First-principles data

crystal & symmetry & system & method & remark & result \\
\hline
intermediate in the aqueous cleavage of the Hf-O bond of Hf(OH)3-OY(OH)2(H2O) (a cluster model of doped or mixed HfO2) by HF & - & 3 further explicit waters, etchant at 1 mol/L, a path on which the metal first binds the new group; at this point: with the bond whole and a new group other than water on the metal & ωB97M-V/SMD//B3LYP-D4 & - & Wiberg bond index of the Hf–O bond to the leaving group 0.43; IAO net charge q(Hf) of the central atom 1.73 e; net atomic charge of the leaving O from IAO population analysis -0.83 e; Wiberg bond index of the newly formed Hf–F bond 0.61 \\
amorphous In-Ga-Zn oxide (In:Ga:Zn = 10:1:1) & - & O atom (of a hydroxyl; neighbours In at 2.24 Å (which has 6 O), In at 2.32 Å (3 O), In at 2.38 Å (6 O); H at 0.984 Å; 0.98 Å from the defect) at interstitial H (charge -1; as a hydroxyl; nearest metals In at 2.4 Å, In at 2.5 Å, In at 2.6 Å, In at 2.9 Å and In at 3.1 Å) & LAK ΔSCF on r²SCAN geometries & a learned potential made the glass; it may ionize in a larger cell; metals trap two of the electrons, and in HSE06 such forms are almost never as stable as charge +1; without the cell's charged background, about 0.2 eV higher per unit of positive charge & O 1s chemical shift in binding energy, referenced to the average of all O sites in the defect-free film 1.34 eV \\
one Al interstitial in hydrogenated amorphous silicon carbide, a-SiC:H, at 42% H & - & total cell charge +1, mean over cells of the lowest-energy site & r²SCAN & the glass is a bond-switching model & net spin magnetization 0 Bohr magnetons \\
Br⁻ production by DEA to gas-phase WOBr$_{4}$ with WOBr$_{3}$ as the neutral fragment & - & - & r²SCAN-D4//ωB97X-D3(BJ) & not checked against measurements & 0 K thermochemical threshold energy -0.96 eV \\
pair of neutral Fe and Co atoms in vacuum & - & lowest-lying state found, unrestricted orbitals & scalar-relativistic ωB97M-V & unlike r2SCAN's & net unpaired electron count at an internuclear distance of 0.5 Å 1; net unpaired electron count at an internuclear distance of 1.4 Å 3 \\
splitting of surface-bound N$_{2}$H$_{4}$ into 2 surface-bound NH$_{2}$ fragments on the (110) face of molybdenum already carrying 7.1 NH per square nanometer & - & surface cell area 1.12 nm² & r²SCAN+rVV10//rev-vdW-DF2 & the same calculation in rev-vdW-DF2 missed its lab check on clean surfaces' barriers; the layer has a lower arrangement that the search missed; the search may have missed a lower arrangement of the layer; any barrier to entering the layer is left out & energy of the activated complex relative to the reactant in the gas phase -0.70 eV \\
surface reaction BH$_{2}$I_ads → BH$_{2}$_ads + I_ads on single-crystal Cu(111) & - & - & harmonic transition-state theory on optB88-vdW//rev-vdW-DF2 & the same calculation in rev-vdW-DF2 missed its lab check on barriers; no saddle, as the path falls straight to the products; a reactant or product has no intact minimum & log10 of the reverse reaction rate per site in s⁻¹ at unit coverages and 300 °C 8.0 \\
Co at the Σ5 (210)[001] symmetric tilt grain boundary of Rh (fcc) & - & 1.24 solute atoms/nm² & r²SCAN & this method missed its lab check & most negative segregation energy among the sites, from the most stable site in bulk Rh (negative = attractive) -0.26 eV \\
EtCOOH adsorbed on bare Ir(111) & - & coverage 0.98 per nm², intact & rev-vdW-DF2 & the same calculation in r2SCAN+rVV10 missed its lab check & electronic adsorption energy ΔE$_{ads}$, exothermic negative -0.85 eV \\
a-Si$_{3}$N$_{4}$ (NH$_{2}$ areal density = 4.3 nm⁻², NH areal density = 4.3 nm⁻²) & - & etch step (*N)3SiF + HF(g) → (*N)2SiF2 + *NH (HF breaking the Si-N back bond), reacting Si: initial d(Si-F) = 1.61 Å, d(Si-N) = 1.74, 1.74, 1.75 Å, 1.75 Å bond broken, 1.16 nm² supercell & HSE06-D3(BJ)//r²SCAN+rVV10 & one patch of a glass that a learned potential made; one site of one small amorphous model; the surface is metastable, as it has a lower form & computed pre-reaction bandgap of the thin slab with surface states 4.51 eV; highest occupied level of the slab relative to the vacuum level before reaction -5.37 eV; LUMO level of the slab before the etch step (E$_{vac}$ = 0) -0.86 eV \\
Ti(C6H6) adsorbed on Si-terminated TiSi(210) (axes b < c < a) & - & - & optB88-vdW//rev-vdW-DF2 & the same calculation in rev-vdW-DF2 missed its lab check & formation energy with Ti(s), CH$_{4}$(g) and H$_{2}$(g) as reference states 5.07 eV \\
diamond cubic Si & Fd-3m & C on Si's site next to interstitial C, charge 0, spin 1, about D2d symmetry, nucleus: Si with 4 Si at 2.35 to 2.36 Å, 7.22 Å from the atom with the most spin, mean of 8 alike & HSE06 & the isotropic part lacks core polarization & smallest-magnitude principal value of the ²⁹Si hyperfine tensor -2.91 MHz; median-magnitude eigenvalue of A(²⁹Si) -3.05 MHz; largest-magnitude principal value of the ²⁹Si hyperfine tensor -3.88 MHz \\